DFT results

crystal, space group, case, method, remark, result
Co2Mn3, -, "(001) slab, film thickness ca. 9 Å, Miller–Bravais indices {11-21} in the underlying hexagonal lattice", BEEF-vdW, doubtful, work function 4.55 eV
tetragonal SFMO(1 0 0) slab, "I4/m, #87", thickness t = 11.0 Å, r²SCAN, doubtful, work function 4.01 eV
Cu4Rh2TiAl5, I4/mmm, -, MACE-MPA-0 (machine-learned potential), doubtful: the cell and its end members may not have kept one structure, "energy of mixing ΔE_mix (reference states: Cu2RhAl3 and Cu2RhTi3, both in space group P4/mmm) -54.40 meV/atom"
orthorhombic Al6Fe, "Cmcm, #63", "Zn_{Al} defect (site 2 of 3), sublattice concentration 1/24", LDA, -, density of states N(E) averaged over approximately E_F ± 0.4 eV 0.324 states/eV per atom